CaGa₂Sb₂ (R3̄m, rhombohedral)
functional: rSCAN
density of states within about 0.2 eV of the Fermi level: 0.047 states/eV per atom